Calculated properties

compound  space group  system  functional  remark  result
HfZr2TaS8  C2/m  substitutional P impurity at the S site (site 3 of 4), 1 in 16  SG4  doubtful: it includes the strain energy of another functional's geometry  substitution energy E_sub 2.3 eV
Co5Ni2  -  (001) film, about 11 Å thick ({210} on the underlying cubic axes)  r2SCAN  -  density of states within about 0.2 eV of the Fermi energy 0.818 states/eV per atom; spin polarization near EF -64.21 %; largest atomic spin magnetic moment 2.169 μB
Ti2WCu4Al  P21/m  -  PBEsol  -  bulk modulus 158 GPa
Rb2MgZn2Se4  C2/m  (010)-oriented surface, 4.0 Å film  HSE06  -  average distance from each atom to its closest neighbor 2.570 Å; z_max − z_min of the slab's atomic positions 2.634 Å; minimum distance between any two atoms 2.323 Å
Pd7In  I4/mmm  (100) surface, 5.9 Å film  vdW-DF-cx  doubtful: it includes the strain energy of another functional's geometry  γ_surf 2.0 J/m^2
In2AlN3  I-4m2  (100)-oriented surface, 10.1 Å film  HSE12  -  CBM depth below vacuum 4.1 eV
VPd8  I4/mmm  substitutional Au impurity at the Pd site (next to 10 Pd and 2 V), 1 in 24  r2SCAN  -  substitution energy E_sub 0.1 eV
LaCrCl6  Fm-3m  -  r2SCAN  -  magnetic moment 0.4 μB/atom
Ti2TaSn  P4/mmm  -  LDA  -  calculated energy gap 0.0 eV
epsilon-Ag3Sn  Pmmn  (100)-oriented surface, 9.6 Å film  WC  -  density of states within about 0.2 eV of the Fermi energy 0.271 states/eV per atom
Li5AlS4  P21/m  Ge substituting for Al, 1 in 4  r2SCAN  -  unit-cell parameter a 6.243 Å; b 7.832 Å; c-axis length 6.883 Å; average of the 4 shortest interatomic distances from the doping site 2.382 Å; volume change per atom 1.078 %
TeI4  P-1  Se substituting for Te, 1 in 6  LDA  doubtful: it includes the strain energy of another functional's geometry  substitution energy E_sub 0.7 eV